{"compound": "Ca2Co3Ge5", "space_group": "C2/c, monoclinic", "method": "r²SCAN", "density [g/cm³]": 6.30, "energy above competing phases [meV/atom]": 30, "cohesive energy [eV/atom]": 4.13, "states at Fermi level [per eV per atom]": 0.34}
{"compound": "tetragonal KN3", "space_group": "I4/mcm", "method": "r²SCAN", "density [g/cm³]": 2.06, "cohesive energy [eV/atom]": 4.00, "experiment": "density 2.04 g/cm³ (body-centred tetragonal)"}
{"compound": "AgIn5Se8", "space_group": "P-42m", "method": "r²SCAN", "density [g/cm³]": 5.35, "energy above competing phases [meV/atom]": -1, "cohesive energy [eV/atom]": 3.15}
{"compound": "manganese(II) metasilicate (MnSiO3)", "space_group": "R-3, rhombohedral", "method": "r2SCAN+U", "density [g/cm³]": 4.57, "experiment": "MnSiO3 (rhodonite, triclinic, P-1): density 3.72 g/cm³"}
{"compound": "TiW4", "space_group": "I4/mmm", "method": "PBE", "density [g/cm³]": 16.19, "cohesive energy [eV/atom]": 7.83, "states at Fermi level [per eV per atom]": 0.50}
{"compound": "SrBe(CN2)2", "space_group": "I4/mcm, tetragonal", "method": "r²SCAN", "density [g/cm³]": 2.98, "energy above competing phases [meV/atom]": 32, "cohesive energy [eV/atom]": 5.76}
{"compound": "MoBe2C2", "space_group": "P-3m1, trigonal", "method": "PBE", "density [g/cm³]": 5.57, "energy above competing phases [meV/atom]": 124, "cohesive energy [eV/atom]": 5.97, "states at Fermi level [per eV per atom]": 0.19}
{"compound": "SrBeGe", "space_group": "P63/mmc, hexagonal", "method": "r²SCAN", "density [g/cm³]": 4.25, "cohesive energy [eV/atom]": 3.61, "states at Fermi level [per eV per atom]": 0.20}
{"compound": "Cs2Cd3S4", "space_group": "Ibam, orthorhombic", "method": "r²SCAN", "density [g/cm³]": 4.52, "energy above competing phases [meV/atom]": -37, "cohesive energy [eV/atom]": 2.89}
{"compound": "NaLaFeO4", "space_group": "P4/nmm, tetragonal", "method": "r2SCAN+U", "density [g/cm³]": 5.19, "states at Fermi level [per eV per atom]": 0.254}
{"compound": "BaHo2NiO5", "space_group": "Immm, orthorhombic", "method": "PBE", "density [g/cm³]": 8.15, "energy above competing phases [meV/atom]": 88}
{"compound": "LaNi4Si", "space_group": "Cmmm, orthorhombic", "method": "r²SCAN", "density [g/cm³]": 7.87, "energy above competing phases [meV/atom]": -19, "cohesive energy [eV/atom]": 5.04, "states at Fermi level [per eV per atom]": 0.64}
{"compound": "CaLu2O4", "space_group": "Fd-3m", "method": "r²SCAN", "density [g/cm³]": 7.20, "energy above competing phases [meV/atom]": 36, "cohesive energy [eV/atom]": 6.80, "experiment": "CaLu2O4 (CaFe2O4 type, Pnma): density 8.09 g/cm³ (single crystal, X-ray diffraction)"}
{"compound": "Nb4SiTe2S2", "space_group": "I4/mmm, tetragonal", "method": "r2SCAN+rVV10", "density [g/cm³]": 6.54, "energy above competing phases [meV/atom]": 30, "cohesive energy [eV/atom]": 5.71, "states at Fermi level [per eV per atom]": 0.45}
{"compound": "FeOCl·2H2O", "space_group": "Cmc21, orthorhombic", "method": "r2SCAN+rVV10", "density [g/cm³]": 2.57, "energy above competing phases [meV/atom]": 51, "cohesive energy [eV/atom]": 3.84}
{"compound": "SbCH3Cl2", "space_group": "Pm", "method": "r2SCAN+rVV10", "density [g/cm³]": 2.09, "cohesive energy [eV/atom]": 3.34}